The (110) surface plane of Ir4Ni5 intermetallic (#139) (d_slab = 11.0 Å) was studied in r²SCAN, where its work function equals 5.23 eV. A neutral Ag-on-Y antisite (Ag_Y) (next to 5 Ag and 3 Ga) in Y4Ag3Ga intermetallic (#166) (periodic cell with 32 atoms) was studied in r2SCAN+D3(BJ), where its average DOS within approximately ±0.4 eV of the Fermi level equals 0.676 states/eV per atom. Within DFT-LDA, S on the Te site (S_Te) in In4BiTe2 (indium bismuth telluride) (#141) (1 out of 8) is found to have a substitutional energy of -0.39 eV. Within GGA-PBEsol, ordered KI1.5Br0.5 (#12) (remark: doubtful) is found to have a direction-averaged hole mass mh (harmonic mean) of 1.640 mₑ. Within PBEsol+SOC, FeRhNi2 (I4/mmm) is found to have an average DOS within approximately ±0.2 eV of the Fermi level of 0.949 states/eV per atom, a maximum local spin moment of 2.842 Bohr magnetons and a magnitude of the largest atomic orbital magnetic moment of 0.064 Bohr magnetons. A free-standing 2D crystal of Zr2TiS6 (zirconium titanium sulfide) (#12) (1L) was studied in r²SCAN, where its ionization potential equals 6.53 eV. The (110) surface plane of Au6InSn3 intermetallic (#36) (d_slab = 13.9 Å) was studied in GGA-PBEsol, where its mean NN distance equals 2.757 angstrom, its film thickness (nucleus to nucleus) equals 13.34 angstrom and its smallest interatomic separation equals 2.693 angstrom. A free-standing 2D crystal of MgTe (magnesium telluride) (#166) (1L) was studied in rVV10, where its conduction band minimum below the vacuum level equals 3.27 eV. S substituting for Sb in Na4Ag2PSb (Amm2) (1 in 4) was studied in MACE-MPA-0 (machine-learned potential), where its substitutional energy equals -1.06 eV. Ir2Ni intermetallic (#139) was studied in mBEEF, where its average DOS within approximately ±0.2 eV of the Fermi level equals 1.000 states/eV per atom and its Fermi velocity averaged over the Fermi surface equals 4.796 10⁵ m/s. Within r2SCAN+D3(BJ), In2Se3S2 (#8) is found to have a direction-averaged hole mass mh (harmonic mean) of 0.400 mₑ. Sb on the Pb site (Sb_Pb) in PbHfO3 (lead hafnium oxide) (#11) (12.5% Sb substitution) was studied in optB88-vdW (remark: doubtful), where its cell spin magnetic moment equals 0.235 Bohr magnetons and its maximum local spin moment equals 0.020 Bohr magnetons.